Crystal  Space group  Case  Method  E_form [eV/atom]
PdClF  Pc, no. 7  -  r²SCAN+rVV10  -1.03
Na₂NiPdF₆  R3, no. 146  -  r²SCAN+U  -2.32
P₂NH₃S₂  Cm, no. 8  -  r²SCAN+D4  -0.23
MnCrO₃  Cc, no. 9  -  r²SCAN+U  -2.16
ThPaSb  P4/nmm, no. 129  -  DFT (PBE)  -0.49
InBi  P6/mmm, no. 191  -  r2SCAN meta-GGA  0.06
Cs₃RuO₅  Ibam, no. 72  -  r2SCAN meta-GGA  -1.36
Ba₅Pb₃  I4/mcm, no. 140  spin-unpolarized  r2SCAN meta-GGA  -0.74